Simulation summary

| formula | space group | system | functional | remark | result |
|---|---|---|---|---|---|
| Zr₂Pd₄ZnAl | P3̄m1, #164 | neutral point defect Vac_Zn, pure-element reservoirs, 72-atom supercell | AM05 | doubtful: it includes the strain energy of another functional's geometry | E_form 1.72 eV |
| In₃Ga₂Al₃As₈ | P222, #16 | - | r2SCAN | - | lattice constant a 5.820 Å; b 5.831 Å; cell parameter along the c axis 11.70 Å |
| Hf₃Zr₂S₂Se₈ | Cm, #8 | two-dimensional (2D) nanosheet, 2-layer-thick film | HSE06+D3(BJ) | - | E_vac − E_CBM 4.95 eV |
| MgY₂F₈ | C2/m, #12 | (010) face, 10.5 Å thick layer | HSE06 | - | computed minimum direct band gap 8.258 eV |
| MnIr₂Ni₆ | P1̄, #2 | (001) face, 10.8 Å thick layer | r2SCAN+rVV10 | not the ground state | work function 4.48 eV |
| Sc₂Ru₁₂P₇ | P6̄, #174 | neutral point defect Vac_P (5-fold site), pure-element reservoirs, 42-atom supercell | PET-MAD-S 1.6 (machine-learned potential) | - | E_form 4.52 eV |
| Mn₃Ir₂Pt₁₀Ga | P4mm, #99 | middle dopant–dopant configuration | mTASK | - | N(E) within ~0.4 eV of EF 0.650 states/eV per atom; spin polarization P close to the Fermi level 13.34 %; net spin magnetic moment per cell 13.31 Bohr magnetons; maximum atom-resolved spin moment 4.359 Bohr magnetons |
| Sc₂In₂GaN₅ | Immm, #71 | neutral point defect Ga_Sc, 30-atom supercell | DD-r2SCANH | - | computed maximum gap around the Fermi energy 2.144 eV; computed energy gap between occupied and unoccupied states 2.144 eV |
| La₄Si₃ | I4̄3d, #220 | - | HSE06 | - | bulk modulus 53 GPa |
| LaIr₂B₂N | I4/mmm, #139 | - | HSEsol | - | N(E) within ~0.4 eV of EF 0.114 states/eV per atom |
| SrPdAuSi2 | I-4m2 | - | PBEsol | - | lowest optical phonon frequency at Γ (imaginary shown as negative) 69.20 cm-1 |
| Tl2PtCl6 | Fm-3m | (111) surface, 22.4 Å film | HSE06 | - | E_vac − E_CBM 4.59 eV |
| tau-boride Co₂₀Al₃B₆ | - | point defect Br_B, 1 out of 6 | PBEsol | - | N(E) within ~0.4 eV of EF 1.083 states/eV per atom; spin polarization P close to the Fermi level -39.61 %; maximum atom-resolved spin moment 1.217 Bohr magnetons |
| Ta₂Fe₃Ga | P6₃/mmc, #194 | point defect Pb_Ga, 1 out of 6 | PBEsol+DMFT | - | largest local d moment surviving at long times in the paramagnet 1.135 Bohr magnetons; largest unscreened (instantaneous) d-shell local moment 2.050 Bohr magnetons |
| InGa₃Se₃S | R3m, #160 | point defect Al_Ga (next to 1 Ga and 3 S), 1 out of 12 | r2SCAN+D3(BJ) | - | substitution energy -0.53 eV |
| D022 VAl₃ | - | point defect Ga_V, 1 out of 9 | HSEsol | - | N(E) within ~0.4 eV of EF 0.230 states/eV per atom |
| Cs3IrH6 | Fm-3m | (110) surface, 6.3 Å film | r2SCAN | - | surface energy per unit area 0.27 J/m² |
| W₂Se₃Te | - | point defect S_Se (site 1 of 3) in a sheet, x_S = 5.56% | PBEsol | doubtful | work function 4.97 eV |
| Ti₂AlN | R3m, #160 | neutral point defect Vac_Ti (site 2 of 2), 28-atom supercell | r2SCAN | - | average displacement of first-nearest-neighbor atoms away from the defect site 0.059 Å; maximum atomic displacement in the host lattice 0.085 Å |
| AuInSn2 | R3m | (11-20) surface, 8.7 Å film | r2SCAN | - | work function 4.16 eV |
| CaP | P6̄2m, #189 | point defect Sb_P (site 2 of 2), 1 out of 36 | PET-OMat-S (machine-learned potential) | - | substitution energy 0.85 eV |
| MgScCuZn | F4̄3m, #216 | (110) face, 9.0 Å thick layer | v2-sregTM | doubtful | N(E) within ~0.2 eV of EF 0.538 states/eV per atom |
| Y₃IrAl₃SnGe | P3, #143 | - | HISS | - | N(E) within ~0.4 eV of EF 0.213 states/eV per atom |
| Pb₈Sn₄S₉BrSe₂ | P1, #1 | middle dopant–dopant configuration | rVV10 | - | shortest Br···Br pair distance d_min 6.138 Å |
| InCu3O2 | Cmce | (110) surface, 4.6 Å film | HSEsol | doubtful: it includes the strain energy of another functional's geometry | surface energy per unit area 0.40 J/m² |
| Sr₃Ta₂O₇ | I4/mmm, #139 | neutral point defect Vac_O (site 3 of 3), pure-element reservoirs, 24-atom supercell | PBEsol | - | E_form 6.20 eV |
| B₄N₃P | Amm2, #38 | neutral point defect Vac_B (next to 2 N), 64-atom supercell | PBEsol | - | computed maximum gap around the Fermi energy 0.913 eV; computed energy gap between occupied and unoccupied states 0.000 eV |
| Cd₄ZnS₅ | R3m, #160 | (112̄0) face, 8.1 Å thick layer | HSE06 | - | E_vac − E_CBM 3.87 eV |
| NiAgZn₄ | C2/m, #12 | (100) face, 8.6 Å thick layer | HSE06 | - | computed electronic band gap 0.00 eV |
| Ba₂LaRuO₆ | R3̄, #148 | - | PBEsol+DMFT | not the ground state | largest local d moment surviving at long times in the paramagnet 2.403 Bohr magnetons; largest unscreened (instantaneous) d-shell local moment 2.712 Bohr magnetons |
| VSn₃S₈ | R3̄m, #166 | neutral point defect Cuᵢ, pure-element reservoirs, 24-atom supercell | PBEsol | - | E_form -1.20 eV |
| Sn2Pt2S5Se3 | P3m1 | - | HSE06+D3 | - | computed maximum gap around the Fermi energy 0.971 eV; computed energy gap between occupied and unoccupied states 0.971 eV |